Compound	Case	Functional	Remark	N(film)–Ni(electrode) contacts per unit interface area [per nm²]	Minimum N(film)–Ni(electrode) interatomic distance d_min [Å]	Interatomic distance averaged over N(film)···Ni(electrode) contacts [Å]	Ga(film)–Ni(electrode) contacts per unit interface area [per nm²]	Minimum Ga(film)–Ni(electrode) interatomic distance d_min [Å]	Interatomic distance averaged over Ga(film)···Ni(electrode) contacts [Å]
shorted parallel-plate capacitor made of (0001)-oriented WZ Ga0.67Sc0.33N and (001)-oriented, nickel-terminated NiAl electrodes	8 cation planes thick, ordered alloy with zigzag chains of the rarer cation, CsCl-type NiAl strained to fit the film, abrupt single-domain model, at the interface that the polarization points toward	r²SCAN+rVV10	not checked against measurements	2.3	2.21	2.21	21.1	2.41	2.60